Simulation summary

Compound & Space group & Case & Functional & Remark & Result \\
\hline
SiCO4 & P21 & +1.6% biaxial strain in the (010) plane & DFT-PBE & - & atomic volume 11.3 Å3/atom \\
GeSiN2O & Cc & - & DFT-PBE & - & static ε_r 6.9 \\
tetragonal BaO2 & I4/mmm & - & DFT-r2SCAN & - & VRH shear modulus G 39.94 GPa; VRH-averaged elastic modulus E 102.2 GPa; elastic stiffness coefficient c11 138.0 GPa; elastic stiffness coefficient c12 69.53 GPa; elastic stiffness coefficient c13 35.57 GPa \\
Ta2SSe3 & Cm & - & DFT (LDA) & doubtful: it includes the strain energy of another functional's geometry & formation enthalpy -0.93 eV per atom \\